MnCo$_2$ (space group No. 164) / DFT-r2SCAN / shear modulus G: 84.0 GPa / E: 215 GPa / Poisson coefficient: 0.28 / mass per unit volume: 8.08 g/cm^3 / bulk modulus −V(∂P/∂V): 162 GPa / universal anisotropic index: 1.9